Simulation summary

Formula, Space group, Method, Result
TiVPtZn, F-43m, r²SCAN, "ε″ (interband, 3 eV) 22; ε″ (interband, 5 eV) 10"
intermetallic La7Co2Zn2, "Cmmm, orthorhombic", r²SCAN, "ε″ (interband, 3 eV) 11; ε″ (interband, 5 eV) 5.4"
intermetallic Ba3IrZn, "P2_1/m, monoclinic", r2SCAN+rVV10, "ε″ (interband, 3 eV) 9.0; ε″ (interband, 5 eV) 3.1"
intermetallic YNi3Sn2, "P-62m, hexagonal", r²SCAN, "ε″ (interband, 0.5 eV) 94; ε″ (interband, 0.75 eV) 63; ε″ (interband, 1 eV) 35; ε″ (interband, 1.25 eV) 21; ε″ (interband, 1.5 eV) 18; ε″ (interband, 2 eV) 14"
TaNiSe3 (tantalum nickel selenide), "P2_1/m, monoclinic", r2SCAN+rVV10, "ε″ (interband, 0.5 eV) 34; ε″ (interband, 0.75 eV) 24; ε″ (interband, 1 eV) 12; ε″ (interband, 1.25 eV) 10; ε″ (interband, 1.5 eV) 9.2; ε″ (interband, 2 eV) 13"
Nb4In2CN, "P-3m1, trigonal", r²SCAN, "ε″ (interband, 0.5 eV) 72; ε″ (interband, 0.75 eV) 41; ε″ (interband, 1 eV) 29; ε″ (interband, 1.25 eV) 23; ε″ (interband, 1.5 eV) 18; ε″ (interband, 2 eV) 18"
intermetallic Mg2NbPd9, "P4/mmm, tetragonal", r²SCAN, "ε″ (interband, 0.5 eV) 48; ε″ (interband, 0.75 eV) 38; ε″ (interband, 1 eV) 29; ε″ (interband, 1.25 eV) 29; ε″ (interband, 1.5 eV) 38; ε″ (interband, 2 eV) 33"
NiPdGe (nickel palladium germanide), "P-62m, hexagonal", r²SCAN, "ε″ (interband, 0.5 eV) 34; ε″ (interband, 0.75 eV) 24; ε″ (interband, 1 eV) 30; ε″ (interband, 1.25 eV) 38; ε″ (interband, 1.5 eV) 31; ε″ (interband, 2 eV) 19"
intermetallic La2CoAu, "R-3m, rhombohedral", r²SCAN, "ε″ (interband, 3 eV) 8.7; ε″ (interband, 5 eV) 5.1"
Sc6MnSb2 (scandium manganese antimonide), "P-62m, hexagonal", r²SCAN, "ε″ (interband, 0.5 eV) 24; ε″ (interband, 0.75 eV) 25; ε″ (interband, 1 eV) 33; ε″ (interband, 1.25 eV) 32; ε″ (interband, 1.5 eV) 20; ε″ (interband, 2 eV) 14"
Mg3Zr2NbN6 (magnesium zirconium niobium nitride), "C2/m, monoclinic", r²SCAN, "ε″ (interband, 0.5 eV) 3.7; ε″ (interband, 0.75 eV) 1.5; ε″ (interband, 1 eV) 2.0; ε″ (interband, 1.25 eV) 0.80; ε″ (interband, 1.5 eV) 0.51; ε″ (interband, 2 eV) 0.31"
intermetallic ThGa2, "I4_1/amd, tetragonal", r²SCAN, "ε″ (interband, 3 eV) 16; ε″ (interband, 5 eV) 9.4"
intermetallic Ti2NbIn, "Cmcm, orthorhombic", r²SCAN, "ε″ (interband, 0.5 eV) 85; ε″ (interband, 0.75 eV) 56; ε″ (interband, 1 eV) 35; ε″ (interband, 1.25 eV) 31; ε″ (interband, 1.5 eV) 25; ε″ (interband, 2 eV) 21"
BaCuZnSi2, I-4m2, r²SCAN, "ε″ (interband, 0.5 eV) 30; ε″ (interband, 0.75 eV) 18; ε″ (interband, 1 eV) 7.7; ε″ (interband, 1.25 eV) 8.8; ε″ (interband, 1.5 eV) 13; ε″ (interband, 2 eV) 13"
Ba2BiAs (barium bismuth arsenide), "Cmcm, orthorhombic", r2SCAN+rVV10, "ε″ (interband, 0.5 eV) 4.2; ε″ (interband, 0.75 eV) 5.8; ε″ (interband, 1 eV) 4.9; ε″ (interband, 1.25 eV) 4.3; ε″ (interband, 1.5 eV) 5.0; ε″ (interband, 2 eV) 5.8"
La2TaPt3Si4, P-4m2, r²SCAN, "ε″ (interband, 0.5 eV) 21; ε″ (interband, 0.75 eV) 27; ε″ (interband, 1 eV) 32; ε″ (interband, 1.25 eV) 20; ε″ (interband, 1.5 eV) 27; ε″ (interband, 2 eV) 20"
A15 Nb3Au, -, r²SCAN, "ε″ (interband, 0.5 eV) 122; ε″ (interband, 0.75 eV) 101; ε″ (interband, 1 eV) 59; ε″ (interband, 1.25 eV) 43; ε″ (interband, 1.5 eV) 44; ε″ (interband, 2 eV) 31"
Y2In3Ge (yttrium indium germanide), "Pmm2, orthorhombic", r²SCAN, "ε″ (interband, 0.5 eV) 67; ε″ (interband, 0.75 eV) 34; ε″ (interband, 1 eV) 32; ε″ (interband, 1.25 eV) 32; ε″ (interband, 1.5 eV) 32; ε″ (interband, 2 eV) 23"
Li2Pd3B (lithium palladium boride), "P4_332, cubic", r²SCAN, "ε″ (interband, 0.5 eV) 87; ε″ (interband, 0.75 eV) 62; ε″ (interband, 1 eV) 34; ε″ (interband, 1.25 eV) 23; ε″ (interband, 1.5 eV) 23; ε″ (interband, 2 eV) 17"
intermetallic NbPd7, "I4/mmm, tetragonal", r²SCAN, "ε″ (interband, 0.5 eV) 47; ε″ (interband, 0.75 eV) 57; ε″ (interband, 1 eV) 61; ε″ (interband, 1.25 eV) 65; ε″ (interband, 1.5 eV) 53; ε″ (interband, 2 eV) 31"
intermetallic Ba2Ni, "P6_3mc, hexagonal", r2SCAN+rVV10, "ε″ (interband, 0.5 eV) 36; ε″ (interband, 0.75 eV) 26; ε″ (interband, 1 eV) 28; ε″ (interband, 1.25 eV) 16; ε″ (interband, 1.5 eV) 13; ε″ (interband, 2 eV) 13"
intermetallic CaZr4Pd5, "P4/mmm, tetragonal", r²SCAN, "ε″ (interband, 0.5 eV) 103; ε″ (interband, 0.75 eV) 66; ε″ (interband, 1 eV) 38; ε″ (interband, 1.25 eV) 21; ε″ (interband, 1.5 eV) 15; ε″ (interband, 2 eV) 9.0"
intermetallic Y2Au6Zn, "P-3m1, trigonal", r²SCAN, "ε″ (interband, 0.5 eV) 84; ε″ (interband, 0.75 eV) 72; ε″ (interband, 1 eV) 44; ε″ (interband, 1.25 eV) 31; ε″ (interband, 1.5 eV) 24; ε″ (interband, 2 eV) 13"
intermetallic YZn10Ga2, "Fmmm, orthorhombic", r²SCAN, "ε″ (interband, 0.5 eV) 79; ε″ (interband, 0.75 eV) 49; ε″ (interband, 1 eV) 53; ε″ (interband, 1.25 eV) 53; ε″ (interband, 1.5 eV) 52; ε″ (interband, 2 eV) 45"
intermetallic Pr9Ga4, "I4/m, tetragonal", r²SCAN, "ε″ (interband, 3 eV) 14; ε″ (interband, 5 eV) 4.9"
intermetallic Cu2IrGa, "F-43m, cubic", r²SCAN, "ε″ (interband, 0.5 eV) 58; ε″ (interband, 0.75 eV) 25; ε″ (interband, 1 eV) 21; ε″ (interband, 1.25 eV) 16; ε″ (interband, 1.5 eV) 17; ε″ (interband, 2 eV) 16"
Sr2PtBiN (strontium platinum bismuth nitride), "P4/mmm, tetragonal", r2SCAN+rVV10, "ε″ (interband, 3 eV) 9.2; ε″ (interband, 5 eV) 6.0"
Co2WGa, P4/mmm, r²SCAN, "ε″ (interband, 0.5 eV) 34; ε″ (interband, 0.75 eV) 33; ε″ (interband, 1 eV) 43; ε″ (interband, 1.25 eV) 34; ε″ (interband, 1.5 eV) 27; ε″ (interband, 2 eV) 20"
Ni4AuS8 (nickel gold sulfide), "F-43m, cubic", r²SCAN, "ε″ (interband, 3 eV) 12; ε″ (interband, 5 eV) 3.4"
TiTa3Cr8, P3m1, r²SCAN, "ε″ (interband, 0.5 eV) 59; ε″ (interband, 0.75 eV) 60; ε″ (interband, 1 eV) 40; ε″ (interband, 1.25 eV) 35; ε″ (interband, 1.5 eV) 39; ε″ (interband, 2 eV) 38"
intermetallic LaZn3Ga, "I4mm, tetragonal", r²SCAN, "ε″ (interband, 0.5 eV) 35; ε″ (interband, 0.75 eV) 31; ε″ (interband, 1 eV) 25; ε″ (interband, 1.25 eV) 23; ε″ (interband, 1.5 eV) 18; ε″ (interband, 2 eV) 20"
intermetallic MgPt4In3, "I4/mmm, tetragonal", r²SCAN, "ε″ (interband, 0.5 eV) 28; ε″ (interband, 0.75 eV) 17; ε″ (interband, 1 eV) 18; ε″ (interband, 1.25 eV) 17; ε″ (interband, 1.5 eV) 13; ε″ (interband, 2 eV) 9.6"